a Ge dangling bond (backed by two Si and one Ge) near the interface of SiO2 on relaxed Si0.5Ge0.5(001), 0.5 Å into the Si0.5Ge0.5 from interface 2, total charge 0, reaction: Ge• + HF → Ge-F + H | r2SCAN (remark: one path at one site in one model; the released atom ends up bonded, not free; not checked against measurements) | forward energy barrier 1.09 eV | back-reaction barrier, E_b,rev 1.21 eV | ΔE = E_final − E_initial -0.12 eV
O-vacancy defect near the interface between SiO2 and GaN(1-100), 0.7 Å into the amorphous SiO2 from interface 1, total charge +2, reaction: H in the O vacancy + H on a nearby anion → the vacancy + H2 | HISS (remark: one path at one site in one model; the H2 is bound to the site; not checked against measurements) | forward energy barrier 0.53 eV | back-reaction barrier, E_b,rev 0.68 eV | ΔE = E_final − E_initial -0.15 eV
Si DB with Si_2O backbonding near the SiO2/Si(001) interface, 1.2 Å into the Si from interface 1, total charge 0, reaction: Si-H → bare Si + H on a nearby anion | r2SCAN (remark: one path at one site in one model; the same calculation in HSE06 missed its lab check) | forward energy barrier 2.99 eV
regular Si–O bond near the SiO2/4H-SiC interface on the polar faces, model 3, 0.2 Å into the amorphous SiO2 from interface 1, the Si face, (0001), of 4H-SiC against SiO2, total charge 0, reaction: Si-O + H2 → Si-H + H-O | HSE06 (remark: one path at one site in one model; not checked against measurements) | forward energy barrier 2.02 eV | back-reaction barrier, E_b,rev 1.92 eV | ΔE = E_final − E_initial 0.11 eV